Relaxed structures from a DFT study of a free-standing (-111) film of 6 cation layers cut from monoclinic (P21/c) ZrO2; 2×1 cell, bare, doped with 1 Si for Zr per 89 Å² cell

They can include metastable forms, forms that only their symmetry keeps from distorting, and reference structures, such as a clean host or a free molecule. Many lattices were held, and may come from another functional. Learned potentials proposed many of the starting structures, and made any amorphous part.

A film (96 O, 1 Si and 47 Zr atoms), relaxed in r2SCAN+rVV10:
144
Lattice="13.5194 0 0 3.2553 6.5656 0 0 0 32.4" pbc="T T F"
O 8.491 4.494 7.018
O 15.257 4.492 7.02
O 5.499 3.644 7.457
O 12.264 3.638 7.461
O 0.235 0.291 7.562
O 6.987 0.297 7.555
Zr 3.501 4.613 7.911
Zr 10.254 4.611 7.907
O 3.335 2.496 8.002
O 10.094 2.496 7.989
O 3.948 0.098 8.12
O 10.706 0.097 8.116
Zr 5.341 1.694 8.182
Zr 12.103 1.689 8.183
Zr 7.115 4.602 8.443
Zr 13.878 4.6 8.439
Zr 2.018 0.975 8.468
Zr 8.772 0.98 8.453
O 7.308 2.435 8.979
O 14.076 2.43 8.987
O 5.115 5.554 9.181
O 11.872 5.559 9.163
O 9.048 4.771 9.505
O 15.815 4.779 9.508
O 5.099 1.929 10.161
O 11.861 1.92 10.156
O 9.059 1.239 10.538
O 2.312 1.224 10.552
O 6.864 4.382 10.757
O 13.621 4.378 10.75
Zr 7.072 2.179 11.09
Zr 13.828 2.177 11.092
O 0.134 0.131 11.317
O 6.882 0.132 11.281
Zr 5.345 5.743 11.345
Zr 12.098 5.746 11.314
Zr 8.82 5.115 11.515
Zr 15.578 5.116 11.512
O 4.017 4.194 11.596
O 10.766 4.197 11.571
Zr 3.81 2.171 11.791
Zr 10.556 2.18 11.788
O 7.321 6.525 12.142
O 14.068 6.536 12.104
O 1.841 3.081 12.279
O 8.587 3.086 12.298
O 12.493 2.387 12.643
O 5.753 2.359 12.658
O 5.171 6.077 13.41
O 11.886 6.085 13.358
O 9.068 5.337 13.748
O 15.813 5.333 13.727
O 3.584 1.903 13.922
O 10.331 1.949 13.914
Zr 13.828 6.269 14.239
Zr 7.084 6.269 14.271
Zr 2.083 3.317 14.527
O 13.654 4.247 14.493
O 6.884 4.259 14.512
O 14.257 1.748 14.649
Zr 8.834 3.339 14.561
O 7.524 1.755 14.736
Zr 5.568 2.654 14.687
Zr 12.333 2.669 14.674
Zr 3.777 6.292 14.92
Zr 10.587 6.291 14.943
O 4.111 4.065 15.232
O 10.846 4.066 15.34
O 12.072 0.681 15.404
O 5.335 0.634 15.476
O 12.529 6.486 15.825
O 2.443 0.072 15.971
O 1.92 3.53 16.514
O 8.635 3.715 16.557
O 12.686 2.81 16.947
O 5.884 2.87 16.891
O 3.363 5.868 16.911
O 10.354 6.07 17.097
Zr 3.926 3.935 17.427
Si 2.684 0.566 17.534
Zr 10.601 3.805 17.472
Zr 12.425 0.796 17.627
O 3.709 1.842 17.556
Zr 5.656 0.909 17.713
O 10.44 1.79 17.664
Zr 9.101 0.214 17.842
O 14.289 5.848 17.844
O 7.221 6.054 17.909
Zr 14.176 3.855 18.064
Zr 7.302 3.892 18.16
O 1.272 1.162 18.254
O 7.631 1.651 18.457
O 12.142 4.761 18.598
O 5.364 4.557 18.747
O 2.574 4.013 18.974
O 9.253 4.21 18.97
O 12.383 1.108 19.619
O 5.492 1.095 19.725
O 9.423 0.416 20.042
O 13.947 3.434 20.144
O 2.684 0.365 20.274
O 7.211 3.524 20.292
Zr 0.785 1.229 20.528
Zr 7.448 1.325 20.603
Zr 12.453 4.917 20.816
O 10.527 5.868 20.835
O 11.12 3.328 20.941
Zr 5.683 4.925 20.876
O 3.726 5.827 20.851
Zr 2.41 4.262 21.033
O 4.342 3.325 21.112
Zr 9.162 4.317 21.067
Zr 11.001 1.297 21.22
Zr 4.18 1.29 21.335
O 14.402 5.635 21.537
O 7.682 5.647 21.687
O 8.979 2.248 21.806
O 2.163 2.262 21.852
O 12.94 1.543 22.144
O 6.174 1.567 22.232
O 12.247 5.178 22.839
O 5.481 5.198 22.91
O 2.622 4.488 23.21
O 9.433 4.453 23.209
O 10.729 1.02 23.309
O 3.952 1.036 23.427
Zr 2.483 2.501 23.925
Zr 9.27 2.466 23.895
Zr 14.172 5.423 23.9
Zr 7.4 5.416 23.967
Zr 12.696 1.765 24.139
Zr 5.932 1.77 24.208
O 7.944 0.939 24.312
O 1.169 0.959 24.337
O 7.35 3.351 24.31
O 14.077 3.363 24.273
Zr 11.036 5.404 24.441
Zr 4.261 5.415 24.475
O 11.052 3.131 24.794
O 4.271 3.182 24.827
O 9.037 6.383 24.92
O 15.766 6.406 24.896
O 12.798 5.545 25.325
O 6.02 5.551 25.382

A film (96 O, 1 Si and 47 Zr atoms), relaxed in r2SCAN+rVV10:
144
Lattice="13.5194 0 0 3.2553 6.5656 0 0 0 32.3" pbc="T T F"
O 8.489 4.489 6.981
O 15.245 4.507 6.986
O 12.265 3.638 7.433
O 5.484 3.662 7.42
O 0.216 0.33 7.533
O 6.977 0.319 7.514
Zr 3.49 4.632 7.878
Zr 10.245 4.63 7.876
O 3.921 0.122 8.035
O 3.322 2.528 7.998
O 10.095 2.531 8.042
O 10.699 0.125 8.071
Zr 5.327 1.711 8.139
Zr 12.1 1.71 8.185
Zr 2.002 0.995 8.434
Zr 8.762 0.993 8.419
Zr 7.1 4.631 8.401
Zr 13.869 4.623 8.408
O 7.297 2.455 8.94
O 14.072 2.449 8.989
O 5.097 5.583 9.138
O 11.875 5.575 9.111
O 15.797 4.82 9.469
O 9.018 4.864 9.451
O 5.087 1.908 10.121
O 11.888 1.925 10.179
O 2.298 1.24 10.526
O 9.042 1.237 10.502
O 6.845 4.411 10.701
O 13.614 4.367 10.725
Zr 7.052 2.19 11.039
Zr 13.826 2.189 11.08
O 0.115 0.162 11.298
O 6.888 0.151 11.289
Zr 12.1 5.741 11.289
Zr 5.332 5.759 11.316
O 4.009 4.198 11.53
O 10.745 4.193 11.453
Zr 8.818 5.136 11.467
Zr 15.571 5.121 11.48
Zr 10.513 2.183 11.742
Zr 3.803 2.18 11.761
O 14.113 6.541 12.023
O 7.328 6.533 12.127
O 8.563 3.125 12.202
O 1.826 3.074 12.276
O 5.737 2.392 12.611
O 12.433 2.53 12.763
O 11.924 5.989 13.3
O 5.118 6.168 13.342
O 10.107 1.758 13.721
O 9.157 5.262 13.734
O 15.88 5.321 13.678
O 3.576 1.954 13.897
Zr 7.079 6.251 14.247
Zr 13.925 6.383 14.207
Si 12.675 3.024 14.332
O 13.706 4.294 14.336
Zr 8.897 3.253 14.434
Zr 2.131 3.362 14.514
O 6.915 4.238 14.453
O 7.512 1.731 14.634
Zr 5.576 2.664 14.648
O 13.955 1.941 14.703
Zr 10.655 6.3 14.841
Zr 3.781 6.337 14.939
O 11.268 3.626 15.047
O 4.109 4.101 15.253
O 5.362 0.642 15.387
O 12.104 0.438 15.534
O 2.482 0.083 15.759
O 12.577 6.449 15.763
O 8.846 3.585 16.412
O 1.95 3.576 16.505
O 5.921 2.853 16.841
O 10.424 5.911 16.937
O 12.68 2.821 17.078
O 3.69 5.99 17.081
Zr 10.767 3.693 17.352
Zr 3.918 3.782 17.421
Zr 5.681 0.818 17.61
O 3.756 1.743 17.613
O 10.469 1.706 17.636
Zr 12.426 0.829 17.655
O 7.611 5.797 17.749
Zr 9.168 0.124 17.791
Zr 2.405 0.171 17.823
O 14.35 5.798 17.916
Zr 7.478 3.78 18.033
Zr 14.173 3.778 18.13
O 7.655 1.528 18.354
O 0.939 1.548 18.453
O 5.465 4.711 18.582
O 12.161 4.738 18.627
O 9.397 3.935 18.922
O 2.629 3.941 18.99
O 5.505 1.094 19.648
O 12.27 1.109 19.709
O 2.676 0.388 20.038
O 9.403 0.415 20.044
O 7.214 3.51 20.164
O 13.951 3.517 20.25
Zr 7.445 1.305 20.523
Zr 0.685 1.297 20.563
O 3.751 5.842 20.749
O 10.488 5.854 20.747
Zr 5.701 4.917 20.811
Zr 12.442 4.94 20.827
O 4.384 3.341 21.049
Zr 2.41 4.303 21.026
Zr 9.178 4.29 20.983
O 11.128 3.353 21.058
Zr 4.191 1.298 21.234
Zr 10.941 1.3 21.247
O 7.649 5.65 21.566
O 14.406 5.676 21.585
O 2.201 2.241 21.79
O 8.939 2.25 21.783
O 6.162 1.545 22.156
O 12.914 1.546 22.192
O 5.461 5.283 22.817
O 12.214 5.289 22.831
O 2.642 4.489 23.167
O 9.396 4.493 23.154
O 3.951 1.043 23.34
O 10.698 1.051 23.359
Zr 2.486 2.498 23.874
Zr 9.237 2.507 23.865
Zr 7.399 5.442 23.877
Zr 14.149 5.45 23.901
Zr 5.916 1.787 24.141
Zr 12.67 1.793 24.161
O 7.301 3.382 24.194
O 14.07 3.384 24.21
O 7.919 0.99 24.345
O 1.166 0.986 24.352
Zr 4.261 5.439 24.421
Zr 11.006 5.436 24.425
O 4.272 3.179 24.768
O 11.021 3.194 24.773
O 9.009 6.404 24.869
O 15.769 6.406 24.877
O 6.024 5.547 25.306
O 12.772 5.55 25.319

A film (96 O, 1 Si and 47 Zr atoms), relaxed in r2SCAN+rVV10:
144
Lattice="13.5194 0 0 3.2553 6.5656 0 0 0 32.3" pbc="T T F"
O 8.527 4.417 7.029
O 15.282 4.396 6.988
O 0.27 0.227 7.542
O 5.527 3.557 7.47
O 12.294 3.553 7.461
O 7 0.246 7.574
Zr 3.517 4.536 7.885
O 10.717 0.034 8.048
O 10.121 2.44 8.033
Zr 10.28 4.543 7.95
O 3.953 0.03 8.074
O 3.357 2.441 8.07
Zr 5.363 1.616 8.212
Zr 12.132 1.613 8.17
Zr 7.161 4.537 8.443
Zr 13.9 4.54 8.414
Zr 2.045 0.902 8.463
Zr 8.795 0.919 8.45
O 7.323 2.379 9.013
O 14.123 2.352 8.994
O 11.911 5.498 9.145
O 5.128 5.47 9.152
O 9.07 4.738 9.529
O 15.805 4.776 9.461
O 11.895 1.831 10.142
O 5.122 1.736 10.203
O 9.084 1.152 10.528
O 2.38 1.079 10.588
O 13.64 4.293 10.73
O 6.911 4.379 10.774
Zr 7.1 2.088 11.1
Zr 13.854 2.08 11.089
O 0.141 0.038 11.276
O 6.909 0.059 11.323
Zr 5.312 5.606 11.258
Zr 12.129 5.671 11.311
O 3.988 4.071 11.455
O 10.812 4.11 11.516
Zr 15.565 5.026 11.477
Zr 8.859 5.051 11.614
Zr 10.593 2.101 11.764
Zr 3.825 2.087 11.854
O 14.108 6.464 12.072
O 1.839 3.005 12.272
O 8.634 3 12.261
O 5.77 2.341 12.633
O 12.539 2.274 12.64
O 7.236 6.333 12.607
O 5.012 5.822 13.342
O 11.951 6.083 13.328
O 9.348 5.156 13.664
O 15.833 5.287 13.713
O 10.393 1.887 13.903
O 3.619 2.027 13.91
Si 6.505 5.828 14.078
Zr 13.848 6.215 14.224
O 6.936 4.278 14.343
O 13.661 4.179 14.407
Zr 2.109 3.282 14.526
Zr 8.913 3.312 14.513
O 7.567 1.752 14.641
O 14.319 1.681 14.741
Zr 5.567 2.536 14.679
Zr 12.36 2.618 14.672
Zr 3.748 6.228 14.943
Zr 10.595 6.255 14.906
O 10.911 4.007 15.319
O 4.12 4.063 15.303
O 5.488 0.63 15.466
O 12.116 0.59 15.461
O 5.944 6.383 15.543
O 12.574 6.423 15.814
O 8.7 3.637 16.513
O 1.934 3.689 16.513
O 5.889 2.891 16.88
O 12.659 2.862 16.898
O 3.724 6.053 17.034
O 10.425 5.99 17.09
Zr 3.911 3.8 17.413
Zr 10.666 3.798 17.427
O 3.693 1.762 17.491
Zr 5.681 0.845 17.594
O 10.472 1.759 17.592
Zr 2.438 0.201 17.75
Zr 12.417 0.873 17.681
Zr 9.152 0.188 17.819
O 7.588 5.863 17.884
O 14.373 5.858 17.93
Zr 7.401 3.816 18.084
Zr 14.162 3.82 18.102
O 0.902 1.601 18.401
O 7.65 1.604 18.395
O 12.189 4.743 18.617
O 5.419 4.764 18.585
O 2.6 3.95 18.987
O 9.339 3.962 18.991
O 5.466 1.238 19.649
O 12.239 1.238 19.682
O 2.643 0.47 19.977
O 9.39 0.468 20.044
O 7.158 3.576 20.23
O 13.934 3.576 20.246
Zr 7.41 1.373 20.534
Zr 14.194 1.372 20.535
O 3.701 5.917 20.694
O 10.457 5.913 20.701
Zr 5.66 5.001 20.802
Zr 12.421 4.996 20.827
Zr 2.383 4.369 21.018
Zr 9.134 4.368 21.014
O 4.352 3.429 21.088
O 11.106 3.424 21.096
Zr 4.161 1.37 21.219
Zr 10.911 1.373 21.252
O 7.612 5.747 21.56
O 14.379 5.744 21.577
O 2.173 2.294 21.78
O 8.917 2.309 21.79
O 6.128 1.58 22.167
O 12.896 1.583 22.178
O 5.414 5.413 22.802
O 12.174 5.404 22.82
O 2.612 4.562 23.157
O 9.363 4.575 23.162
O 3.918 1.125 23.346
O 10.673 1.128 23.357
Zr 2.458 2.57 23.865
Zr 9.207 2.58 23.869
Zr 7.362 5.532 23.875
Zr 14.121 5.526 23.888
Zr 5.879 1.866 24.142
Zr 12.644 1.867 24.146
O 7.259 3.463 24.149
O 14.028 3.461 24.158
O 1.136 1.076 24.386
O 7.891 1.078 24.384
Zr 4.224 5.518 24.413
Zr 10.978 5.519 24.425
O 4.239 3.264 24.763
O 10.994 3.272 24.765
O 8.976 6.481 24.87
O 15.741 6.476 24.865
O 5.99 5.612 25.301
O 12.748 5.616 25.312

A film (96 O, 1 Si and 47 Zr atoms), relaxed in r2SCAN+rVV10:
144
Lattice="13.5194 0 0 3.2553 6.5656 0 0 0 32.3" pbc="T T F"
O 8.542 4.442 6.991
O 15.291 4.447 6.995
O 5.543 3.589 7.425
O 12.306 3.591 7.435
O 7.036 0.242 7.533
O 0.267 0.253 7.537
Zr 3.536 4.559 7.881
Zr 10.306 4.562 7.885
O 3.373 2.448 7.968
O 10.139 2.45 7.979
O 3.984 0.05 8.079
O 10.754 0.051 8.106
Zr 5.383 1.638 8.144
Zr 12.149 1.644 8.163
Zr 2.05 0.932 8.44
Zr 8.822 0.927 8.442
Zr 7.157 4.553 8.405
Zr 13.918 4.552 8.426
O 7.354 2.383 8.95
O 14.112 2.387 8.972
O 5.155 5.505 9.136
O 11.916 5.506 9.149
O 9.089 4.743 9.478
O 15.852 4.72 9.48
O 5.143 1.864 10.122
O 11.905 1.881 10.144
O 2.351 1.174 10.524
O 9.104 1.187 10.525
O 6.909 4.324 10.722
O 13.666 4.34 10.739
Zr 7.106 2.127 11.051
Zr 13.865 2.129 11.094
O 0.165 0.08 11.253
O 6.931 0.084 11.286
Zr 5.387 5.687 11.293
Zr 12.144 5.704 11.318
O 4.05 4.143 11.543
O 10.81 4.144 11.534
Zr 8.873 5.065 11.479
Zr 15.618 5.073 11.486
Zr 3.844 2.123 11.752
Zr 10.637 2.132 11.771
O 7.382 6.47 12.098
O 14.1 6.499 12.108
O 1.881 3.037 12.261
O 8.634 3.025 12.265
O 5.773 2.332 12.607
O 12.552 2.317 12.658
O 5.184 6.055 13.322
O 11.93 5.952 13.375
O 15.86 5.288 13.695
O 9.161 5.224 13.765
O 3.617 1.873 13.885
O 10.402 1.949 13.924
Zr 7.119 6.208 14.23
Zr 13.879 6.209 14.235
Zr 8.826 3.237 14.44
O 6.916 4.177 14.42
Zr 2.114 3.29 14.498
O 13.679 4.193 14.468
O 7.514 1.674 14.601
Zr 5.572 2.603 14.636
O 14.329 1.705 14.668
Zr 12.381 2.619 14.77
Zr 3.864 6.246 14.892
Zr 10.62 6.249 14.978
O 4.112 4.035 15.231
O 5.356 0.609 15.42
O 12.151 0.592 15.409
O 10.75 3.893 15.756
O 5.82 6.405 15.8
O 12.573 6.471 15.793
O 8.532 3.386 16.498
O 1.952 3.668 16.489
O 12.872 2.741 16.818
O 5.845 2.877 16.876
O 10.403 6.183 17.045
O 3.658 6.036 17.051
Si 10.029 3.401 17.239
Zr 3.855 3.806 17.398
O 10.464 1.852 17.507
O 3.672 1.767 17.57
Zr 5.642 0.865 17.673
Zr 12.441 0.89 17.66
Zr 9.095 0.11 17.822
Zr 2.374 0.2 17.816
O 14.352 5.898 17.802
O 7.584 5.833 17.893
Zr 7.285 3.818 18.111
Zr 14.121 3.839 18.076
O 0.916 1.589 18.468
O 7.643 1.641 18.457
O 5.383 4.745 18.626
O 12.27 4.775 18.623
O 9.462 3.968 18.687
O 2.575 4.008 18.976
O 5.47 1.242 19.683
O 12.24 1.194 19.68
O 9.402 0.478 20.029
O 2.651 0.455 20.053
O 7.254 3.621 20.2
O 13.947 3.555 20.253
Zr 7.437 1.369 20.546
Zr 14.194 1.372 20.561
O 10.46 5.911 20.641
O 3.722 5.913 20.748
Zr 5.672 5.009 20.842
Zr 12.448 4.975 20.753
O 11.096 3.422 21.036
Zr 2.394 4.362 21.011
Zr 9.193 4.373 20.97
O 4.368 3.424 21.079
Zr 10.921 1.36 21.233
Zr 4.162 1.37 21.257
O 7.639 5.744 21.576
O 14.396 5.739 21.56
O 2.185 2.305 21.802
O 8.933 2.309 21.768
O 6.146 1.606 22.18
O 12.887 1.61 22.182
O 5.432 5.391 22.827
O 12.184 5.402 22.781
O 9.385 4.563 23.084
O 2.619 4.566 23.17
O 10.677 1.124 23.347
O 3.931 1.128 23.368
Zr 9.218 2.58 23.846
Zr 2.464 2.581 23.883
Zr 7.376 5.527 23.877
Zr 14.131 5.525 23.86
Zr 12.647 1.868 24.149
Zr 5.899 1.864 24.154
O 7.287 3.468 24.171
O 14.036 3.46 24.175
O 1.141 1.072 24.374
O 7.904 1.08 24.366
Zr 4.23 5.52 24.433
Zr 11.003 5.513 24.387
O 10.991 3.28 24.748
O 4.252 3.269 24.779
O 9.002 6.46 24.847
O 15.743 6.481 24.866
O 6.003 5.625 25.309
O 12.757 5.617 25.285
